{"compound": "La8CuSi2", "space_group": "C2/m", "method": "r2SCAN", "color coordinate L*": 81, "CIELAB red-green coordinate a*": 0.00, "CIELAB b*": 2, "metric chroma C*_ab": 3}
{"compound": "Y3Ir2Si2", "space_group": "Cmcm", "method": "r2SCAN", "color coordinate L*": 74, "CIELAB red-green coordinate a*": 4, "CIELAB b*": 3, "metric chroma C*_ab": 5}
{"compound": "Ti2As", "space_group": "Pnma", "method": "r2SCAN", "color coordinate L*": 76, "CIELAB red-green coordinate a*": 0.00, "CIELAB b*": 1, "metric chroma C*_ab": 1}
{"compound": "AuGe3Te4", "space_group": "Imm2", "method": "r²SCAN+rVV10", "color coordinate L*": 90, "CIELAB red-green coordinate a*": 0.00, "CIELAB b*": 0.00, "metric chroma C*_ab": 0.00}
{"compound": "CaPd3O4", "space_group": "Pm-3n", "method": "r2SCAN", "color coordinate L*": 65, "CIELAB red-green coordinate a*": 11, "CIELAB b*": 2, "metric chroma C*_ab": 11}
{"compound": "Ti3Ir2In3", "space_group": "P-62m", "method": "r2SCAN", "color coordinate L*": 79, "CIELAB red-green coordinate a*": 1, "CIELAB b*": 4, "metric chroma C*_ab": 4}
{"compound": "Ti2RuIn", "space_group": "P4/mmm", "method": "r2SCAN", "color coordinate L*": 80, "CIELAB red-green coordinate a*": 2, "CIELAB b*": 5, "metric chroma C*_ab": 5}
{"compound": "La4GePS2", "space_group": "P2/m", "method": "r²SCAN+rVV10", "color coordinate L*": 59, "CIELAB red-green coordinate a*": 2, "CIELAB b*": -4, "metric chroma C*_ab": 4}